Computed values

CSi5 (C2/m), B substituting for Si (site 1 of 3), 2.5% B
functional: vdW-DF-cx
electronic density of states near the Fermi level (within about 0.4 eV): 0.098 states/eV per atom

B2 cobalt monoaluminide
functional: r2SCAN
remark: doubtful: the average over energy may be far from the value at the Fermi level itself, and can even change the other way
electronic density of states near the Fermi level (within about 0.4 eV): 0.389 states/eV per atom

chromium monoselenide (CrSe) (P6$_3$/mmc), (11$\bar{2}$0) surface plane, 7.4 Å film
functional: PBE
remark: not the ground state
electronic density of states near the Fermi level (within about 0.4 eV): 0.603 states/eV per atom
spin polarisation near the Fermi level: 42.26 %
largest single-site spin moment (m$_{max}$): 4.069 μB

ReMoO$_6$ (P4mm)
functional: PBE
electronic density of states near the Fermi level (within about 0.4 eV): 0.175 states/eV per atom

MnFe$_3$ (P4/mmm), under +1% of biaxial strain in the (001) plane
functional: PBEsol
remark: doubtful
electronic density of states near the Fermi level (within about 0.4 eV): 1.587 states/eV per atom

ordered Sn$_{0.125}$Si$_{0.375}$Ge$_{0.5}$ (P3m1)
functional: GFN1-xTB (tight binding)
electronic density of states near the Fermi level (within about 0.4 eV): 0.107 states/eV per atom

Na3As2PH18 (P-3m1)
functional: PBE
electronic density of states near the Fermi level (within about 0.4 eV): 0.046 states/eV per atom
energy of mixing ΔE$_{mix}$ (reference states: NaPH$_6$ and NaAsH$_6$, both in space group R$\bar{3}$m): 1.586 meV atom⁻¹

PdPb$_2$ (I4/mcm), silver substitutional on palladium, 1 in 8
functional: PBE
electronic density of states near the Fermi level (within about 0.4 eV): 0.468 states/eV per atom

ordered Ta$_{0.5}$Nb$_{1.5}$VC$_3$ (C2/m)
functional: r2SCAN
electronic density of states near the Fermi level (within about 0.4 eV): 0.418 states/eV per atom

TiTa$_2$NbC$_4$ (Cmmm)
functional: PBE
electronic density of states near the Fermi level (within about 0.4 eV): 0.325 states/eV per atom

SnGe$_2$ (P3m1), neutral antisite germanium on the tin sublattice (site 2 of 2), 24-atom cell
functional: LDA
electronic density of states near the Fermi level (within about 0.4 eV): 0.091 states/eV per atom

TiHfCN (P4/mmm), neutral C-on-N antisite, under +0.5% of biaxial strain in the (001) plane (on the ordered crystal's own axes), 32-atom cell
functional: PBE
electronic density of states near the Fermi level (within about 0.4 eV): 0.264 states/eV per atom

Tl2AgTiF6 (Fm-3m)
functional: LDA
remark: doubtful
electronic density of states near the Fermi level (within about 0.4 eV): 0.445 states/eV per atom

NbZrTiN$_3$ (Fmm2)
functional: RPBE
electronic density of states near the Fermi level (within about 0.4 eV): 0.438 states/eV per atom

Ga$_2$NP (R3m)
functional: PBEsol
remark: doubtful
electronic density of states near the Fermi level (within about 0.4 eV): 0.067 states/eV per atom

ordered Hf$_{0.5}$Ti$_{0.5}$N (P4/mmm), niobium substitutional on hafnium, 1 in 8
functional: r2SCAN
electronic density of states near the Fermi level (within about 0.4 eV): 0.385 states/eV per atom